crystal & system & theory & remark & minimum bond distance r$_{min}$(N–Al) [angstrom] & max. N-Al bond distance [angstrom] & substrate–adsorbate bond distance d(N–Mo) [angstrom] \\
\hline
bare AlN (10$\bar{1}$0) substrate & surface N atom (bonded to 3 Al, and to Mo of the adsorbate; level with the adsorbate-free surface's top heavy atom) beside reacted MoF6 (split into F4Mo (on Al and N) and 2 × F (on Al)), θ = 1.08 nm⁻² & r2SCAN+rVV10 & other products may be lower & 1.90 & 2.01 & 1.94 \\